Sc2Pd2Zn in C2/m
functional: HSE
volume: 18.2 Å³ per atom

WTiSiGe in Pmm2
functional: GGA-PBEsol
lowest optical phonon at the zone centre (negative if imaginary): 92.41 cm⁻¹
electron-phonon coupling constant λ: 0.367
electrons' mean free path at 300 K: 6.377 nm

HfYB4 in Pmmm
functional: HSE
volume: 10.9 Å³ per atom

TiPdCuGa in F-43m
functional: r²SCAN
density of states within about 0.2 eV of the Fermi level: 0.435 states/eV per atom
mean Fermi velocity: 3.580 10⁵ m/s

Hf2PdH2 in I4/mmm
functional: LDA
volume: 11.9 Å³ per atom

MoCl3 in R-3c
functional: r²SCAN
remark: not the ground state
lowest optical phonon at the zone centre (negative if imaginary): 107.1 cm⁻¹

α2-Ti3Ga
functional: r²SCAN+rVV10
formation energy: -0.37 eV per atom

Be3ZnSe4 in P-43m, biaxial ε_∥ = +1.5%, (110) plane
functional: GFN1-xTB (tight binding)
volume: 19.1 Å³ per atom